Computed values

## C26H10F4S4 (P21/c), at 0.5 GPa
HSE06+D3(BJ) results
computed energy gap: 2.7 eV

## chalcopyrite ZnSnP2 (I-42d)
r2SCAN results
volume per atom: 23 Å³/atom

## CaSb2RuO6 (R3)
r2SCAN results
N(E) within ~0.2 eV of EF: 0.209 states/eV per atom
spin polarisation in the vicinity of the Fermi level: -99.97 %
largest local spin magnetic moment μ_spin: 1.426 μB

## intermetallic TiWMoCo (Imm2)
PBEsol results
remark: without LO-TO splitting
highest phonon wavenumber at q = 0 (without LO–TO splitting): 287 cm⁻¹

## MnCu2Zn (P4/mmm), -1.5% biaxial strain in the (001) plane, other dimensions held
r2SCAN results
N(E) within ~0.4 eV of EF: 0.445 states/eV per atom
largest local spin magnetic moment μ_spin: 3.650 μB

## PbCd3S3Se (R3m)
M06-SX results
computed energy gap: 1.9 eV

## intermetallic HfTa3Zr4 (Cmmm)
MACE-MPA-0 (machine-learned potential) results
formation energy: 0.2 eV/atom

## intermetallic IrCu2Al3 (P-3m1)
LDA+SOC results
N(E) within ~0.2 eV of EF: 0.271 states/eV per atom

## BaSnF6 (barium tin fluoride) (Fm-3m), -1.6% biaxial strain in the (111) plane
HSE06 results
effective mass of electrons: 0.68 m_0

## PuAsTe (P4/nmm)
PBEsol results
N(E) within ~0.2 eV of EF: 2.411 states/eV per atom
spin polarisation in the vicinity of the Fermi level: 90.53 %
largest local spin magnetic moment μ_spin: 4.683 μB

## Y3Sc3Al2N8 (yttrium scandium aluminum nitride) (R3m)
HISS+SOC results
computed Eg (direct): 2.424 eV

## NaCuCdS2 (sodium copper cadmium sulfide) (P3m1), at 1.5 GPa
HSE06 results
computed Eg (direct): 1.314 eV

## BaSrCr4O8 (barium strontium chromium oxide) (P-31m)
r2SCAN results
volumetric mass density: 4.464 g/cm³
average nearest-neighbor distance: 1.989 Å
a-axis length: 5.446 Å
unit-cell parameter c: 8.123 Å
⟨d⟩ from the Cr site to its 4 NNs: 1.870 Å

## ordered In0.25Ga0.75S (R3m)
r2SCAN+D3(BJ) results
formation energy: -0.8 eV/atom

## intermetallic AgAuIn4 (Ama2)
r2SCAN+SOC results
remark: doubtful: it includes the strain energy of another functional's geometry
formation energy: -0.1 eV/atom

## TlPb2F5 (I4/mmm)
rev-vdW-DF2 results
remark: without LO-TO splitting
highest phonon wavenumber at q = 0 (without LO–TO splitting): 352 cm⁻¹

## Ba2ScBiO6 (barium scandium bismuth oxide) (Fm-3m)
HSE06 results
remark: doubtful
reciprocal of the direction-averaged inverse hole effective mass: 1.152 m_0

## Rb3TcO4 (rubidium technetium oxide) (I-42m), +2% uniaxial strain along [100]
HSE06 results
computed Eg (direct): 2.611 eV
strain energy: 1.113 meV per atom
uniaxial stress (tension positive): 0.876 GPa

## C4H8N2O4 (C2/m)
HSE06+BSE results
lowest direct exciton binding energy: 2.839 eV
spectral position of the lowest-energy bright exciton: 3.511 eV

## CoGa2O6 (cobalt gallium oxide) (Pnnm)
r2SCAN results
volumetric mass density: 5.337 g/cm³
average nearest-neighbor distance: 1.851 Å
a-axis length: 4.495 Å
length of lattice vector b: 4.946 Å
unit-cell parameter c: 8.240 Å
⟨d⟩ from the Co site to its 6 NNs: 1.833 Å

## TiMo2TaS8 (titanium molybdenum tantalum sulfide) (P-6m2)
GFN1-xTB (tight binding) results
remark: doubtful: it relaxed to a cell whose proportions differ from the given one's by over 8%
volume per atom: 17 Å³/atom

## intermetallic MgZrIrIn (F-43m)
HSEsol results
computed Eg (direct): 1.902 eV
reciprocal of the direction-averaged inverse hole effective mass: 0.515 m_0

## C6H8N2O2 (P21/c)
GLLB-SC results
computed energy gap: 3.6 eV

## Cd2Zn4S5Se (P3m1)
Stillinger-Weber (force field) results
remark: without LO-TO splitting
highest phonon wavenumber at q = 0 (without LO–TO splitting): 455 cm⁻¹

## La2Te2HF (P-6m2)
r2SCAN results
shear modulus (VRH average): 41.97 GPa
E_VRH: 104.4 GPa
elastic modulus C11: 126.5 GPa
elastic modulus C12: 48.33 GPa
elastic modulus C13: 37.58 GPa

## Fr2ZnCdAs2 (P-6m2), +1.5% biaxial strain in the (0001) plane
PBEsol results
strain energy: 4.140 meV per atom
mean in-plane stress σ∥ (positive = tensile): 1.324 GPa

## BaAl2O4 (barium aluminum oxide) (P6322), +2.4% uniaxial strain along [0001], other dimensions held
MS2 results
strain energy: 5.334 meV per atom
uniaxial stress (tension positive): 5.078 GPa

## Ge3SeTe2 (Pmmn), -2.4% uniaxial strain along [100]
r2SCAN results
remark: doubtful: the gap is so narrow that the bands may be crossed or inverted
computed Eg (direct): 0.389 eV

## intermetallic Y2ScZn6Al6 (Fmmm), +2.4% uniaxial strain along [001]
HISS results
volume per atom: 18 Å³/atom

## intermetallic Mo3Ir2 (P4/mmm)
PBEsol results
N(E) within ~0.2 eV of EF: 0.541 states/eV per atom

## Sc3CoGa3Ge2 (scandium cobalt gallium germanide) (P-62m)
PET-OMat-S (machine-learned potential) results
volume per atom: 17 Å³/atom

## In6PBi2Sb3 (Cm)
rev-vdW-DF2 results
N(E) within ~0.4 eV of EF: 0.109 states/eV per atom